Formula  Symmetry  System  Theory  Remark  E_vac − EF [eV]
Zr2RuZn  #123  (1 1 0) slab, 4.6 Å film  r2SCAN  -  3.90
Sr2Pd2Ag  #127  (1 0 0) slab, 7.4 Å film  r2SCAN  -  2.47
Mo2GaC  -  (10-10) slab, about 8 Å thick  PBEsol  -  4.34
Co2SnGe  #14  (0 0 1) slab, 8.1 Å film  HSE06  -  4.47
Y3Pd3Ag2  #193  (10-11) slab, 8.8 Å film  PBEsol  -  3.62
Hf4MoGe3  #140  (1 0 1) slab, 11.7 Å film  HSE06  -  3.77
Sr2Ni4GeSi  #164  (10-10) slab, 7.0 Å film  r2SCAN  -  3.12
CaTiIr2Ge  #119  (1 0 0) slab, 8.1 Å film  mBEEF  -  3.83
Hf2TiNbN4  R3m  (11-20) surface, 4.7 Å film  r2SCAN  -  3.43
VPd  #129  (1 0 0) slab, 13.8 Å film  HSE06  doubtful: a missing or small moment may come from starting with too little spin, or none  3.99
PdNiSn  -  (010) slab, about 9 Å thick (on the ordered crystal's own axes), with Ag for the outermost Pd  r2SCAN  -  4.40
Ir3Cu4Al3  #10  (1 0 0) slab, 5.6 Å film  r2SCAN  -  4.59
NiAu2CuSn2  #71  (0 1 0) slab, 8.3 Å film  PBEsol  -  4.60
Ba4Au3  -  (10-11) slab, about 9 Å thick, with Ca for the outermost Ba  PBEsol  -  2.70
TaMo5  #164  (11-20) slab, 4.5 Å film  r²SCAN+SOC  -  4.47
In2GaN3  #164  (10-10) slab, 11.0 Å film  r2SCAN  -  5.18
V10Mo  #12  (1 0 0) slab, 5.3 Å film  HSE06  -  3.52
Ni5Al3  #55  (1 0 0) slab, 9.9 Å film  r²SCAN+rVV10  -  4.50
Cu2Sb3  #167  (10-11) slab, 11.2 Å film  LDA  -  4.56
Hf2ZrNbN4  I-4m2  (100) surface, 11.2 Å film  r²SCAN+SOC  -  2.33
MnFeGe  Pmmn  (010) surface, 7.5 Å film  r2SCAN  -  4.49
ScSbTe  #139  (1 0 0) slab, 8.3 Å film  PBEsol  doubtful  4.56
Nb4Sn3  I4/mmm  (101) surface, 3.5 Å film  r2SCAN  -  3.73
Ti4CuAl3  #160  (11-20) slab, 7.1 Å film  HSE03  -  3.52
TiV2Mo  -  (110) slab, about 9 Å thick, with Ta for the outermost Ti  HISS  -  4.97
Au3InSbBi  #11  (0 1 0) slab, 6.1 Å film  r2SCAN  -  4.47
MoRh2Cu  I4/mmm  (100) surface, 5.8 Å film  r2SCAN  -  4.80
Co2PtNi4  #44  (1 0 0) slab, 6.3 Å film  PBEsol  -  4.65
hafnium diantimonide (HfSb2)  #140  (1 0 1) slab, 4.5 Å film  optB88-vdW  -  4.55
U2N2Te  #139  (1 0 1) slab, 3.7 Å film  r2SCAN  -  2.80
cobalt arsenic sulfide (CoAsS)  #31  (0 1 0) slab, 9.1 Å film  vdW-DF2  -  4.63
Mg2Sc2Pt3  #166  (11-20) slab, 9.1 Å film  r2SCAN  -  3.75